Compound & Symmetry & Case & Functional & Remark & Result \\
\hline
beta-Ga2O3 & C2/m & B migration by the interstitial mechanism, path: the lowest for long-range travel along one line, charge +3 & PBEsol & a rival form or path lies close; not checked against measurements & migration volume (positive if pressure raises the barrier) 0.8 Å³; slope of the migration barrier with tensile biaxial strain in the (001) plane -91 meV/%; slope of the migration barrier with tensile strain under uniaxial stress along [100] -54 meV/% \\
diamond-cubic Ge & Fd-3m & Pt migration by the interstitial mechanism, path: the lowest for long-range travel, charge 0 & HSE06 & the same calculation in r2SCAN missed its lab check & migration volume (positive if pressure raises the barrier) -2.6 Å³; slope of the migration barrier with tensile biaxial strain in the (001) plane (minimum over orientations) 11 meV/%; slope of the migration barrier with tensile biaxial strain in the (001) plane (maximum over orientations) 24 meV/%; slope of the migration barrier with tensile strain under uniaxial stress along [110] (minimum over orientations) -11 meV/%; slope of the migration barrier with tensile strain under uniaxial stress along [110] (maximum over orientations) 34 meV/% \\
C (carbon) & #227 & B hopping between interstitial positions, path: the lowest for long-range travel, charge +1 & r2SCAN & a rival form or path lies close; this method missed its lab check & migration volume (positive if pressure raises the barrier) -1.3 Å³; slope of the migration barrier with tensile biaxial strain in the (001) plane (minimum over orientations) -10 meV/%; slope of the migration barrier with tensile biaxial strain in the (001) plane (maximum over orientations) 105 meV/%; slope of the migration barrier with tensile strain under uniaxial stress along [110] (minimum over orientations) -180 meV/%; slope of the migration barrier with tensile strain under uniaxial stress along [110] (maximum over orientations) 170 meV/% \\
Rh (elemental rhodium) & #225 & Co–vacancy pair moving on the Rh sublattice, path: the lowest for long-range travel & PBEsol & this method missed its lab check & migration volume (positive if pressure raises the barrier) 2.1 Å³; slope of the migration barrier with tensile biaxial strain in the (111) plane (minimum over orientations) -73 meV/%; slope of the migration barrier with tensile biaxial strain in the (111) plane (maximum over orientations) -48 meV/%; slope of the migration barrier with tensile strain under uniaxial stress along [100] (minimum over orientations) -109 meV/%; slope of the migration barrier with tensile strain under uniaxial stress along [100] (maximum over orientations) 31 meV/% \\
rutile GeO2 & P42/mnm & Ru migration by the interstitial mechanism, path: the lowest for long-range travel along one line, charge +2 & HSE06 & a rival form or path lies close; not checked against measurements & migration volume (positive if pressure raises the barrier) 4.9 Å³; slope of the migration barrier with tensile biaxial strain in the (001) plane 12 meV/%; slope of the migration barrier with tensile strain under uniaxial stress along [100] (minimum over orientations) -51 meV/%; slope of the migration barrier with tensile strain under uniaxial stress along [100] (maximum over orientations) 57 meV/% \\
Au & Fm-3m & Cu migration by the vacancy mechanism, path: the lowest for long-range travel, on Au's site, paired with a vacancy of Au & PBEsol & a rival form or path lies close; this method missed its lab check & migration volume (positive if pressure raises the barrier) 2.9 Å³; slope of the migration barrier with tensile biaxial strain in the (111) plane (minimum over orientations) -27 meV/%; slope of the migration barrier with tensile biaxial strain in the (111) plane (maximum over orientations) -13 meV/%; slope of the migration barrier with tensile strain under uniaxial stress along [100] (minimum over orientations) -40 meV/%; slope of the migration barrier with tensile strain under uniaxial stress along [100] (maximum over orientations) 17 meV/% \\
wurtzite zinc monoxide & - & F–vacancy pair moving on the O sublattice, path: the lowest for long-range travel within one plane, charge +1 & PBEsol & a rival form or path lies close; not checked against measurements & migration volume (positive if pressure raises the barrier) 12.1 Å³; slope of the migration barrier with tensile biaxial strain in the (001) plane -90 meV/%; slope of the migration barrier with tensile strain under uniaxial stress along [100] (minimum over orientations) -39 meV/%; slope of the migration barrier with tensile strain under uniaxial stress along [100] (maximum over orientations) -12 meV/% \\
hexagonal gallium mononitride & - & O–vacancy pair moving on the N sublattice, path: the lowest for long-range travel within one plane, charge +2 & r2SCAN & the pair may not be bound; a rival form or path lies close; not checked against measurements & migration volume (positive if pressure raises the barrier) 6.4 Å³; slope of the migration barrier with tensile biaxial strain in the (001) plane -94 meV/%; slope of the migration barrier with tensile strain under uniaxial stress along [100] (minimum over orientations) -36 meV/%; slope of the migration barrier with tensile strain under uniaxial stress along [100] (maximum over orientations) -30 meV/% \\
fcc Ir & Fm-3m & Nb migration by the vacancy mechanism, path: the lowest for long-range travel, on Ir's site, paired with a vacancy of Ir & PBEsol & a rival form or path lies close; this method missed its lab check & migration volume (positive if pressure raises the barrier) 3.2 Å³; slope of the migration barrier with tensile biaxial strain in the (111) plane (minimum over orientations) -166 meV/%; slope of the migration barrier with tensile biaxial strain in the (111) plane (maximum over orientations) -64 meV/%; slope of the migration barrier with tensile strain under uniaxial stress along [100] (minimum over orientations) -205 meV/%; slope of the migration barrier with tensile strain under uniaxial stress along [100] (maximum over orientations) 77 meV/% \\
monoclinic hafnium(IV) oxide & #14 & K hopping between interstitial positions, path: the lowest for long-range travel along one line, charge +1 & r2SCAN & a rival form or path lies close; not checked against measurements & migration volume (positive if pressure raises the barrier) 8.5 Å³; slope of the migration barrier with tensile biaxial strain in the (001) plane -121 meV/%; slope of the migration barrier with tensile strain under uniaxial stress along [100] -86 meV/% \\
cubic yttrium sesquioxide & - & N–vacancy pair moving on the O sublattice, path: the lowest for long-range travel, charge +1 & PBEsol & a rival form or path lies close; not checked against measurements & migration volume (positive if pressure raises the barrier) 4.5 Å³; slope of the migration barrier with tensile biaxial strain in the (001) plane (minimum over orientations) -135 meV/%; slope of the migration barrier with tensile biaxial strain in the (001) plane (maximum over orientations) 9 meV/%; slope of the migration barrier with tensile strain under uniaxial stress along [110] (minimum over orientations) -81 meV/%; slope of the migration barrier with tensile strain under uniaxial stress along [110] (maximum over orientations) 11 meV/% \\
diamond cubic Si & Fd-3m & B migration by the vacancy mechanism, path: the lowest for long-range travel, on Si's site, paired with a vacancy of Si, charge -1 & PBEsol & a rival form or path lies close; the same calculation in r2SCAN missed its lab check & migration volume (positive if pressure raises the barrier) -13.9 Å³; slope of the migration barrier with tensile biaxial strain in the (001) plane (minimum over orientations) 87 meV/%; slope of the migration barrier with tensile biaxial strain in the (001) plane (maximum over orientations) 121 meV/%; slope of the migration barrier with tensile strain under uniaxial stress along [110] (minimum over orientations) -64 meV/%; slope of the migration barrier with tensile strain under uniaxial stress along [110] (maximum over orientations) 176 meV/% \\
monoclinic ZrO2 & P21/c & C migration by the interstitial mechanism, path: the lowest for long-range travel along one line, charge +4 & r2SCAN & a rival form or path lies close; not checked against measurements & migration volume (positive if pressure raises the barrier) -14.5 Å³; slope of the migration barrier with tensile biaxial strain in the (001) plane -104 meV/%; slope of the migration barrier with tensile strain under uniaxial stress along [100] 228 meV/% \\
4H-carborundum & - & Se–vacancy pair moving on the Si sublattice, path: the lowest for long-range travel within one plane, charge +1 & HSE06 & a rival form or path lies close; not checked against measurements & migration volume (positive if pressure raises the barrier) 10.5 Å³ \\
zinc-blende indium monophosphide & #216 & O hopping between interstitial positions, path: the lowest for long-range travel, charge 0 & PBEsol & the same calculation in r2SCAN missed its lab check & migration volume (positive if pressure raises the barrier) -3.2 Å³; slope of the migration barrier with tensile biaxial strain in the (001) plane (minimum over orientations) -10 meV/%; slope of the migration barrier with tensile biaxial strain in the (001) plane (maximum over orientations) 56 meV/%; slope of the migration barrier with tensile strain under uniaxial stress along [110] (minimum over orientations) -5 meV/%; slope of the migration barrier with tensile strain under uniaxial stress along [110] (maximum over orientations) 30 meV/% \\